Simulation summary

Within rev-vdW-DF2, alpha-N (Pa-3) (-2.4% uniaxial strain parallel to [110]) is found to have a ρ_calc of 1.119 g/cm³, a nearest-neighbor distance averaged over all atoms of 1.111 angstrom, a smallest first-neighbour distance of nitrogen of 1.111 angstrom, a maximum distance from N to its first-shell neighbors of 1.111 angstrom and an average strain perpendicular to the loading direction of 1.115 %. When unstrained N2 (solid, Pa-3) is measured, the density is 1.026 g/cm³ (solid at low temperature). tetragonal Nb₃TaRu₄ (P4/mmm) was studied in r2SCAN, where its ρ_calc equals 11.30 g/cm³, its nearest-neighbor distance averaged over all atoms equals 2.711 angstrom, its a-axis lattice constant equals 3.036 angstrom, its c-axis lattice parameter equals 13.77 angstrom and its average of the 8 shortest interatomic distances from the Ru site equals 2.754 angstrom. Within r2SCAN, hexagonal W₂GaC (P6₃/mmc) is found to have a ρ_calc of 14.09 g/cm³, a nearest-neighbor distance averaged over all atoms of 2.275 angstrom, an a-axis lattice constant of 3.058 angstrom, a c-axis lattice parameter of 13.07 angstrom and an average of the 3 shortest interatomic distances from the W site of 2.119 angstrom. Within HSE06, tetragonal Li₂ZnGeO₄ (I-42m) is found to have a ρ_calc of 4.168 g/cm³, a nearest-neighbor distance averaged over all atoms of 1.838 angstrom, an a-axis lattice constant of 4.417 angstrom, a c-axis lattice parameter of 8.816 angstrom and an average of the 4 shortest interatomic distances from the O site of 1.915 angstrom.